We ran HSE06 hybrid DFT on BaMgSi (P4/nmm) (r2SCAN-relaxed structure) (remark: its Fermi surface is small, so slight doping could change this greatly) and found that its (ρ₀λ)_a, constant mean free path is 146 ×10⁻¹⁶ Ω m², its ρλ along the c axis at constant λ is 345 ×10⁻¹⁶ Ω m² and its ρλ (constant λ, from direction-averaged σ) is 181 ×10⁻¹⁶ Ω m².
We ran HSE06 hybrid DFT on La3Pd5Si (Imma) (relaxed using the r2SCAN functional, a the shortest axis and b the longest) and found that its (ρ₀λ)_a, constant mean free path is 24.8 ×10⁻¹⁶ Ω m², its product of bulk resistivity and electron mean free path for current along b, with constant mean free path is 34.5 ×10⁻¹⁶ Ω m², its ρλ along the c axis at constant λ is 34.9 ×10⁻¹⁶ Ω m² and its ρλ (constant λ, from direction-averaged σ) is 30.6 ×10⁻¹⁶ Ω m².
We ran LAK on C14 Laves phase LuRe2 (r2SCAN-relaxed structure) and found that its (ρ₀λ)_a, constant mean free path is 15.4 ×10⁻¹⁶ Ω m², its ρλ along the c axis at constant λ is 10.6 ×10⁻¹⁶ Ω m² and its ρλ (constant λ, from direction-averaged σ) is 13.4 ×10⁻¹⁶ Ω m².
We ran DFT (PBEsol) on Ti2GaC MAX phase (P63/mmc) (r2SCAN-relaxed structure) and found that its (ρ₀λ)_a, constant mean free path is 12.6 ×10⁻¹⁶ Ω m², its ρλ along the c axis at constant λ is 48.2 ×10⁻¹⁶ Ω m² and its ρλ (constant λ, from direction-averaged σ) is 16.7 ×10⁻¹⁶ Ω m².
When A15 Nb3Ir (r2SCAN-relaxed structure) is calculated with DFT (PBEsol), the ρ₀λ product (constant mean free path approximation) is 12.7 ×10⁻¹⁶ Ω m².
When cubic ZrN is calculated with r2SCAN meta-GGA (remark: not checked against measurements; the phonons aren't converged), the ρ₀λ product (constant mean free path approximation) is 6.68 ×10⁻¹⁶ Ω m².
We ran LAK on Pb2P3O10 (Cm) (r2SCAN structure, axes c < a < b) and found that its ρλ (constant λ, from direction-averaged σ) is 43.5 ×10⁻¹⁶ Ω m².
We ran HSE06 hybrid DFT on Pd5TlP (P4/mmm) (r2SCAN-relaxed structure) and found that its (ρ₀λ)_a, constant mean free path is 41.0 ×10⁻¹⁶ Ω m², its ρλ along the c axis at constant λ is 25.1 ×10⁻¹⁶ Ω m² and its ρλ (constant λ, from direction-averaged σ) is 33.9 ×10⁻¹⁶ Ω m².
We ran r2SCAN meta-GGA on TaCoB2 (Pnma) (r2SCAN-relaxed structure, b < a < c) and found that its (ρ₀λ)_a, constant mean free path is 35.3 ×10⁻¹⁶ Ω m², its product of bulk resistivity and electron mean free path for current along b, with constant mean free path is 28.0 ×10⁻¹⁶ Ω m², its ρλ along the c axis at constant λ is 26.5 ×10⁻¹⁶ Ω m² and its ρλ (constant λ, from direction-averaged σ) is 29.5 ×10⁻¹⁶ Ω m².
When MoNiP (P-62m) (r2SCAN structure) is calculated with LAK, the (ρ₀λ)_a, constant mean free path is 16.2 ×10⁻¹⁶ Ω m², the ρλ along the c axis at constant λ is 17.8 ×10⁻¹⁶ Ω m² and the ρλ (constant λ, from direction-averaged σ) is 16.7 ×10⁻¹⁶ Ω m².
When Rh3In2S2 (R-3m) (r2SCAN structure) is calculated with HSE06 hybrid DFT, the (ρ₀λ)_a, constant mean free path is 20.7 ×10⁻¹⁶ Ω m², the ρλ along the c axis at constant λ is 21.6 ×10⁻¹⁶ Ω m² and the ρλ (constant λ, from direction-averaged σ) is 21.0 ×10⁻¹⁶ Ω m².
When Rh3P2 (P-4m2) (r2SCAN-relaxed structure) is calculated with LAK (remark: the lattice has imaginary phonons at 295 K in one or more functionals), the (ρ₀λ)_a, constant mean free path is 16.4 ×10⁻¹⁶ Ω m², the ρλ along the c axis at constant λ is 14.0 ×10⁻¹⁶ Ω m² and the ρλ (constant λ, from direction-averaged σ) is 15.5 ×10⁻¹⁶ Ω m².
We ran LAK on YNi3Ga2 (P6/mmm) (r2SCAN-relaxed structure) and found that its (ρ₀λ)_a, constant mean free path is 42.9 ×10⁻¹⁶ Ω m², its ρλ along the c axis at constant λ is 6.64 ×10⁻¹⁶ Ω m² and its ρλ (constant λ, from direction-averaged σ) is 15.2 ×10⁻¹⁶ Ω m².
We ran DFT (PBEsol) on cubic perovskite BaNbO3 (r2SCAN-relaxed structure) and found that its ρ₀λ product (constant mean free path approximation) is 15.3 ×10⁻¹⁶ Ω m².
When Mg4Ir7As6 (Im-3m) (r2SCAN structure) is calculated with LAK, the ρ₀λ product (constant mean free path approximation) is 26.4 ×10⁻¹⁶ Ω m².
We ran LAK on SrAu2Sn2 (P4/nmm) (r2SCAN-relaxed structure) and found that its (ρ₀λ)_a, constant mean free path is 13.4 ×10⁻¹⁶ Ω m², its ρλ along the c axis at constant λ is 23.7 ×10⁻¹⁶ Ω m² and its ρλ (constant λ, from direction-averaged σ) is 15.7 ×10⁻¹⁶ Ω m².
When YRh5 (P6/mmm) is calculated with RPBE (remark: not checked against measurements; the phonons aren't converged; the lattice has imaginary phonons at 295 K in one or more functionals), the (ρ₀λ)_a, constant mean free path is 8.75 ×10⁻¹⁶ Ω m², the ρλ along the c axis at constant λ is 5.69 ×10⁻¹⁶ Ω m² and the direction-averaged ρ₀λ product (constant mean free path approximation) is 7.42 ×10⁻¹⁶ Ω m².
When Ta3Ni2Si (Fd-3m) (r2SCAN-relaxed structure) is calculated with r2SCAN meta-GGA, the ρ₀λ product (constant mean free path approximation) is 30.2 ×10⁻¹⁶ Ω m².
When β-WB (Cmcm) (r2SCAN structure, axes c < a < b) is calculated with r2SCAN meta-GGA, the (ρ₀λ)_a, constant mean free path is 8.93 ×10⁻¹⁶ Ω m², the product of bulk resistivity and electron mean free path for current along b, with constant mean free path is 7.64 ×10⁻¹⁶ Ω m², the ρλ along the c axis at constant λ is 5.68 ×10⁻¹⁶ Ω m² and the ρλ (constant λ, from direction-averaged σ) is 7.16 ×10⁻¹⁶ Ω m².
We ran r2SCAN meta-GGA on rock-salt AgF (Fm-3m) (r2SCAN-relaxed structure) (remark: its Fermi surface is small, so slight doping could change this greatly; it has a gap, or nearly one, in some functional, so may be no metal; the lattice has imaginary phonons at 295 K in one or more functionals) and found that its ρ₀λ product (constant mean free path approximation) is 516 ×10⁻¹⁶ Ω m².
When NaPd3O4 (Pm-3n) (r2SCAN structure) is calculated with r2SCAN + SOC, the ρ₀λ product (constant mean free path approximation) is 21.7 ×10⁻¹⁶ Ω m².
When Au (Fm-3m) is calculated with HSE06 hybrid DFT (remark: not checked against measurements), the ρ₀λ product (constant mean free path approximation) is 8.57 ×10⁻¹⁶ Ω m².
We ran DFT (PBEsol) on MnP-type IrSi (remark: not checked against measurements; the phonons aren't converged; the lattice has imaginary phonons at 295 K in one or more functionals) and found that its (ρ₀λ)_a, constant mean free path is 66.7 ×10⁻¹⁶ Ω m², its product of bulk resistivity and electron mean free path for current along b, with constant mean free path is 8.27 ×10⁻¹⁶ Ω m², its ρλ along the c axis at constant λ is 24.8 ×10⁻¹⁶ Ω m² and its direction-averaged ρ₀λ product (constant mean free path approximation) is 17.0 ×10⁻¹⁶ Ω m².
We ran DFT (PBEsol) on LiPt3B (P-62m) (r2SCAN-relaxed structure) and found that its (ρ₀λ)_a, constant mean free path is 27.0 ×10⁻¹⁶ Ω m², its ρλ along the c axis at constant λ is 6.34 ×10⁻¹⁶ Ω m² and its ρλ (constant λ, from direction-averaged σ) is 12.9 ×10⁻¹⁶ Ω m².